First-principles data

Be2SeS (No. 115), temperature: 300
functional: Boltzmann equation in the hybrid HSE06
HSE06-BTE ⟨κl⟩ at room temperature: 84.09 W/(m K)
κL along the lowest-κ direction at room temperature (HSE06, BTE): 67.32 W/(m K)
κph anisotropy ratio (max/min, 300 K, HSE06-BTE): 1.37
average phonon linewidth-to-frequency ratio at room temperature from the Boltzmann transport equation with HSE06: 0.24 %
κC/(κP + κC) at room temperature (phonon BTE, HSE06): 0.07 %

Te2Se (C2), temperature: 300, bands: hse06, carriers: holes, doping: 19
functional: strained cells' stresses (r2SCAN)
longitudinal modulus used as AMSET input: 30 GPa